Calculated properties

acetylacetone (enol) adsorbed on fluorinated bixbyite Y2O3(111), with 9.3 F per nm², coverage 0.52 per nm², intact / r2SCAN+rVV10 (remark: one of several forms of this termination; at best metastable, as a reacted form is lower in r2SCAN+rVV10) / min. d(O–Y), adsorbate O to surface Y 2.28 Å / min. d(C–O), adsorbate C to surface O 1.44 Å / largest C-C bond length change upon adsorption 0.123 Å / largest change in d(C–O) from the free to the adsorbed molecule 0.118 Å / largest change in d(O–H) from the free to the adsorbed molecule -0.034 Å